SnMoTe4 (space group P-6m2), neutral Te vacancy (next to 3 Mo), 24-atom cell, from the pure elements; rVV10; formation energy: 2.94 eV
CuGeAsTe (space group R3m), neutral arsenic interstitial (As_i), relative to the pure elements, supercell of 28 atoms; r2SCAN; formation energy: 2.04 eV
BaPd6Ge4 (space group P-6m2), neutral Ge interstitial, 33-atom cell, from the pure elements; r2SCAN; formation energy: 2.65 eV
LaPtGe2 (space group P21/m), neutral germanium monovacancy (V_Ge) (4-fold site), relative to the pure elements, supercell of 32 atoms; PBEsol; formation energy: 1.79 eV